Simulation summary

1. clean Si(001)-2×1, band of the bend of SiH bonded to C and two Si (the lower in wavenumber of 2 such; one mode per cell) at the reacting site after the step SiH4(g) → SiH3* + H* (at the two atoms of one dimer (bare Si and bare C)), 2.4 nm² cell: DFT (PBEsol) (remark: not checked against measurements; the product may have lower forms) infrared intensity (per cell, field normal to the surface) 0.0 km/mol
2. amorphous SiO2 with 4.1 OH per nm², band of the O-H stretch of hydrogen-bonded OH bonded to Si (the 3rd highest in wavenumber of 3 such; one mode per cell) at the reacting site before the step O-H* + O-Hf(C5H5)(NMe2)2* → (O)2Hf(C5H5)(NMe2)* + HNMe2 (earlier: HfCp(NMe2)3 binds at O-H and loses NMe2 as HNMe2), 1.5 nm² cell: DFT (PBEsol) (remark: not checked against measurements; one small patch, and a learned potential made the glass) infrared intensity (per cell, field normal to the surface) 750 km/mol
3. NH<sub>2</sub>/NH-terminated β-Si<sub>3</sub>N<sub>4</sub>(0001) (6.0 NH<sub>2</sub> nm⁻², 6.0 NH nm⁻²), band of the scissor of NH2 bonded to two Si (one mode per cell) at the reacting site after the step N-MoCl4* + NH3 → N-MoCl3(NH2)* + HCl (earlier: MoCl5 binds at N-H and loses Cl as HCl; one surface proton had also moved), computational cell 1.5 nm² in area: r2SCAN+rVV10 (remark: not checked against measurements; the product may have lower forms) infrared intensity (per cell, field normal to the surface) 24 km/mol